wurtzite ZnO doped with 66.7% Mg on the cation sites, 0 GPa, Mg32Zn16O48 quasirandom supercell, single configuration / DFT (LDA) (remark: not checked against measurements) / static permittivity perpendicular to c (at fixed strain): 6.37 / static permittivity along c (at fixed strain): 7.56
wurtzite GaN with Sb on 25% of the cation sites, stress-free, one quasi-random Ga36Sb12N48 cell / DFT-r2SCAN (remark: not checked against measurements) / static permittivity perpendicular to c (at fixed strain): 21.97 / static permittivity along c (at fixed strain): 18.38